Calculations on a surface Co atom (bonded to 9 Co, and to N of the adsorbate; 0.2 Å above the adsorbate-free surface's top heavy atom; one of 2 alike) beside intact adsorbed benzotriazole on bare Co(0001) slab (surface coverage 1.19 nm⁻²) with r2SCAN ΔSCF on r2SCAN+rVV10 geometries (remark: its lab check passed, but had no case like this; its calibration, in a metal, may not carry over; about the mean of a spin-split line) yield a Co 2p3/2 core-level binding energy (CLBE, Fermi-level reference, aligned to one measured peak) of 778.34 eV.